## MgZnO<sub>2</sub> in space group Pmc2₁ with 3.12% Hf substitution on the Zn sublattice, 6.6×10²⁰ cm⁻³, ordered alloy, neutral dopants in a periodic supercell, undoped r2SCAN lattice parameters, without SOC
TASK on r2SCAN geometries results
remark: not checked against measurements
calculated VBM-referenced mean energy of the in-gap impurity band (IB): 3.56 eV
calculated lowest energy of the dopant-induced band in the gap, referenced to the top of the valence band: 3.35 eV
calculated high-energy edge of the impurity band in the forbidden gap, measured from the top of the valence band: 3.62 eV
fractional occupation of the impurity band in the band gap: 100 %
Hf character of the in-gap impurity band: 3 %
weight on the first coordination shell of Hf of the impurity band (IB) within the bandgap: 1 %